crystal	system	functional	remark	¹⁷O quadrupolar coupling constant C_Q [MHz]	EFG asymmetry parameter η
amorphous In-Ga oxide (In:Ga = 1:5)	O atom (bonded to 2 In and 1 Ga; 3.66 Å from the defect) at interstitial H (charge +1; as a hydroxyl; nearest metals Ga at 2.3 Å, Ga at 2.5 Å, In at 2.5 Å, Ga at 2.6 Å and Ga at 3.0 Å)	r²SCAN	such values missed their lab check; a learned potential made the glass	5.05	0.54